Simulation summary

PBE0@PBE predicts that ordered Sn0.75Ge0.25S0.5Se1.5 (P-3m1) (under biaxial strain of +0.8% in the (0001) plane) has a computed electronic band gap of 1.19 eV.